Computed values

S_{N} in Zr2CN (space group P4/mmm, #123) (on 1 of 8 sublattice sites) was studied in PBE, where its N(E) within ~0.4 eV of EF equals 0.262 states/eV per atom. ordered Sn0.2Si0.1Ge0.7 (space group Cm, #8) was studied in LDA, where its N(E) within ~0.4 eV of EF equals 0.055 states/eV per atom. Within PBE, EuZn2Ge2 (space group P4/nmm) is found to have a N(E) within ~0.4 eV of EF of 0.650 states/eV per atom, a spin polarization near the Fermi level of 67.82 % and a maximum spin magnetic moment on a single atom of 6.556 Bohr magnetons. Within PBE, BaFeNiAl9 (space group P-6m2, #187) is found to have a N(E) within ~0.4 eV of EF of 0.272 states/eV per atom. Within PBE, LuRu2Si2 (space group I4/mmm, #139) is found to have a N(E) within ~0.4 eV of EF of 0.483 states/eV per atom. Pd_{Ge}[0] (next to 6 Pd and 3 Ti) in TiPdGe (space group P31m, #157) (supercell of 27 atoms) was studied in PBE+rVV10L, where its N(E) within ~0.4 eV of EF equals 0.692 states/eV per atom. O_{C} in In4CN3 (space group Pm-3m, #221) (on 1 of 4 sublattice sites) was studied in PBEsol (remark: doubtful), where its N(E) within ~0.4 eV of EF equals 0.249 states/eV per atom. Within PBE, Au_{Pt} (site 1 of 2) in Co5Pt4Pd (space group P4/mmm, #123) (25% Au-doped) is found to have a N(E) within ~0.4 eV of EF of 1.177 states/eV per atom, a spin polarization near the Fermi level of -67.44 %, a total spin magnetic moment of the cell of 10.76 Bohr magnetons and a maximum spin magnetic moment on a single atom of 1.933 Bohr magnetons.